DFT results

- Nd2Fe15Al2 in R-3m: r2SCAN density 7.18 g/cm³, decomposition energy ΔEd (compound minus competing phases) 102 meV per atom, density of states at the Fermi level 0.79 per eV per atom
- MgHgCd2S4 in I-42m: r2SCAN density 4.85 g/cm³, decomposition energy ΔEd (compound minus competing phases) 19 meV per atom, crystal binding energy relative to isolated atoms 2.87 eV atom⁻¹
- MnHf8Te6 in Pmmn: r2SCAN density 9.86 g/cm³, decomposition energy ΔEd (compound minus competing phases) 12 meV per atom, crystal binding energy relative to isolated atoms 5.20 eV atom⁻¹, density of states at the Fermi level 0.49 per eV per atom
- ordered InSb0.25As0.75 in P-43m: r2SCAN+rVV10 density 5.63 g/cm³, decomposition energy ΔEd (compound minus competing phases) 18 meV per atom, crystal binding energy relative to isolated atoms 3.12 eV atom⁻¹, density of states at the Fermi level 0.00 per eV per atom
- hexagonal cadmium monosulfide: r2SCAN density 4.72 g/cm³, decomposition energy ΔEd (compound minus competing phases) -416 meV per atom, crystal binding energy relative to isolated atoms 2.82 eV atom⁻¹ [expt.: density = 4.87 g/cm³, cohesive energy = 131.6 kcal/mol]
- Cu3Cr4Te8 in Imm2: r2SCAN density 6.46 g/cm³, decomposition energy ΔEd (compound minus competing phases) 12 meV per atom, crystal binding energy relative to isolated atoms 3.28 eV atom⁻¹, density of states at the Fermi level 0.22 per eV per atom
- RbSe4 in Pbcm: r2SCAN+rVV10 density 4.29 g/cm³, decomposition energy ΔEd (compound minus competing phases) 3 meV per atom, crystal binding energy relative to isolated atoms 2.82 eV atom⁻¹
- Cd2GeSiP4 in I-4: r2SCAN density 4.27 g/cm³, decomposition energy ΔEd (compound minus competing phases) 0 meV per atom, crystal binding energy relative to isolated atoms 3.26 eV atom⁻¹
- Co3Os in P-6m2: r2SCAN density 12.94 g/cm³, decomposition energy ΔEd (compound minus competing phases) 173 meV per atom, crystal binding energy relative to isolated atoms 5.40 eV atom⁻¹, density of states at the Fermi level 0.62 per eV per atom
- WC-type zirconium monosulfide in P-6m2: r2SCAN density 5.72 g/cm³, decomposition energy ΔEd (compound minus competing phases) -196 meV per atom, density of states at the Fermi level 0.07 per eV per atom
- TlAsO2 in Pbcm: r2SCAN density 6.85 g/cm³, decomposition energy ΔEd (compound minus competing phases) 23 meV per atom, crystal binding energy relative to isolated atoms 3.78 eV atom⁻¹
- cadmium hafnate in Pnma: r2SCAN density 9.05 g/cm³, decomposition energy ΔEd (compound minus competing phases) 18 meV per atom, crystal binding energy relative to isolated atoms 5.96 eV atom⁻¹
- MgPd3P2 in C2/m: r2SCAN density 7.06 g/cm³, decomposition energy ΔEd (compound minus competing phases) 85 meV per atom, crystal binding energy relative to isolated atoms 4.01 eV atom⁻¹, density of states at the Fermi level 0.42 per eV per atom
- ScPt2B in P6222: r2SCAN density 12.29 g/cm³, decomposition energy ΔEd (compound minus competing phases) 11 meV per atom, crystal binding energy relative to isolated atoms 6.38 eV atom⁻¹, density of states at the Fermi level 0.16 per eV per atom
- ordered Zr0.25Ti0.75N in Cmmm: PBEsol density 6.06 g/cm³, decomposition energy ΔEd (compound minus competing phases) 49 meV per atom, density of states at the Fermi level 0.41 per eV per atom
- Hg2ZnTe3 in Cc: r2SCAN+rVV10 density 7.28 g/cm³, decomposition energy ΔEd (compound minus competing phases) 5 meV per atom, crystal binding energy relative to isolated atoms 2.06 eV atom⁻¹
- Ta6Mo5Mn in Immm: r2SCAN density 13.61 g/cm³, decomposition energy ΔEd (compound minus competing phases) 25 meV per atom, crystal binding energy relative to isolated atoms 6.76 eV atom⁻¹, density of states at the Fermi level 0.63 per eV per atom
- ReFe15 in Pm-3m: r2SCAN density 9.09 g/cm³, decomposition energy ΔEd (compound minus competing phases) 27 meV per atom, crystal binding energy relative to isolated atoms 4.82 eV atom⁻¹, density of states at the Fermi level 0.69 per eV per atom
- ZnSnF6 in R-3: r2SCAN+rVV10 density 4.89 g/cm³, decomposition energy ΔEd (compound minus competing phases) -73 meV per atom, crystal binding energy relative to isolated atoms 4.03 eV atom⁻¹
- SrCoF6 in R-3m: r2SCAN+U density 4.45 g/cm³, decomposition energy ΔEd (compound minus competing phases) -89 meV per atom
- Th2PdSi3 in Fmmm: r2SCAN density 8.67 g/cm³, decomposition energy ΔEd (compound minus competing phases) -40 meV per atom, crystal binding energy relative to isolated atoms 5.92 eV atom⁻¹, density of states at the Fermi level 0.31 per eV per atom
- KBaP3O9 in P-1: r2SCAN+rVV10 density 3.29 g/cm³, decomposition energy ΔEd (compound minus competing phases) 19 meV per atom, crystal binding energy relative to isolated atoms 5.48 eV atom⁻¹
- TiV3O9 in Cc: r2SCAN+U density 2.85 g/cm³, decomposition energy ΔEd (compound minus competing phases) 46 meV per atom
- VCo in Cmmm, without spin polarization: r2SCAN density 7.97 g/cm³, crystal binding energy relative to isolated atoms 4.71 eV atom⁻¹, density of states at the Fermi level 1.226 per eV per atom
- ScNiGa2 in Cmcm: r2SCAN density 6.60 g/cm³, decomposition energy ΔEd (compound minus competing phases) -44 meV per atom, crystal binding energy relative to isolated atoms 4.28 eV atom⁻¹, density of states at the Fermi level 0.37 per eV per atom
- CaPdGa6 in P4/mmm: r2SCAN density 6.25 g/cm³, crystal binding energy relative to isolated atoms 3.35 eV atom⁻¹, density of states at the Fermi level 0.262 per eV per atom
- Sc2Mn3Cu9As7 in P-6: r2SCAN density 7.06 g/cm³, decomposition energy ΔEd (compound minus competing phases) 53 meV per atom, crystal binding energy relative to isolated atoms 3.85 eV atom⁻¹, density of states at the Fermi level 0.08 per eV per atom
- fluorite-type radium difluoride: r2SCAN density 6.72 g/cm³, decomposition energy ΔEd (compound minus competing phases) -824 meV per atom, crystal binding energy relative to isolated atoms 5.15 eV atom⁻¹ [expt.: density = 6.74 g/cm³ (CaF2 type, X-ray diffraction)]
- hexagonal antiperovskite Ba3SbN: r2SCAN+rVV10 density 5.59 g/cm³, decomposition energy ΔEd (compound minus competing phases) -138 meV per atom, crystal binding energy relative to isolated atoms 3.99 eV atom⁻¹
- CsBaI3 in Pnma: r2SCAN density 4.26 g/cm³, decomposition energy ΔEd (compound minus competing phases) 11 meV per atom, crystal binding energy relative to isolated atoms 3.27 eV atom⁻¹ [expt.: CsBaI3 (phase not stated): density = 4.8 g/cm³ (single crystal, Eu-doped)]
- ZrTaN3 in Pnma: r2SCAN density 9.72 g/cm³, decomposition energy ΔEd (compound minus competing phases) 54 meV per atom, crystal binding energy relative to isolated atoms 7.07 eV atom⁻¹
- CaMgF4 in P2/c: r2SCAN density 3.16 g/cm³, decomposition energy ΔEd (compound minus competing phases) 35 meV per atom, crystal binding energy relative to isolated atoms 5.22 eV atom⁻¹